DFT results

Experimentally, bulk KI (rock salt, Fm-3m) has a band gap of 6.34 eV (mostly low-temperature values). According to PBEsol+D3, a cubic KI(110) slab (Pm-3m, no. 221) (6.1 Å film) has a calculated lowest direct band-gap energy E_dir of 3.075 eV.

At the SevenNet-0+D3(BJ) (machine-learned potential) level, a two-dimensional (2D) nanosheet of monoclinic BiSbSeTe2 (P21/m, no. 11) (2 layers) shows a cleaving energy of 0.40 J m-2.

According to DFT (PBE), a film with its surfaces parallel to the (11-20) planes of ordered In0.5Ga0.5P0.5As0.5 (about 8 Å thick (on the ordered crystal's own axes), with N for the outermost As) has an electron affinity of 4.19 eV.

At the HSEsol level, GeSi2O6 (C2) shows a calculated maximum gap around the Fermi energy of 6.722 eV and a calculated occupied-unoccupied gap of 6.722 eV.